Simulation summary

With optB86b-vdW, we obtain for MoReS3Se (space group Cm) a calculated band gap of 0.0 eV. Calculations on NiRuSi (space group Pnma) with DFT-HSE06 yield a density of states within about 0.4 eV of the Fermi level of 0.482 states/eV per atom. With r²SCAN+rVV10, we obtain for an AgCo2F8Ni(010) slab (space group Cmmm) (10.2 Å thin film) (remark: not the ground state) a net magnetic moment of 0.8 μB per atom. With DFT-PBEsol, we obtain for the (001) surface of TiAs (space group P213) (10.0 Å film) a density of states within about 0.4 eV of the Fermi level of 0.663 states/eV per atom. With MACE-MPA-0 (machine-learned potential), we obtain for MoIr (space group Pmma) a formation energy of -0.3 eV per atom. With DFT-HSE06, we obtain for a Na substitutional on Ti (15-fold site) in D88 pentatitanium trisilicide (1 in every 20 substituted) a density of states within about 0.4 eV of the Fermi level of 0.410 states/eV per atom. Calculations on a sheet of ordered W0.4Mo0.6S1.8Se0.2 (space group Cm) (number of layers: 2) with HSE06+D3(BJ) (remark: doubtful) yield an ionization potential of 5.6 eV. Calculations on an ordered InAs0.2Sb0.8(010) slab (space group Imm2) (11.4 Å thin film) with r²SCAN+rVV10 (remark: doubtful: it includes the strain energy of another functional's geometry) yield a surface energy of 0.6 J/m².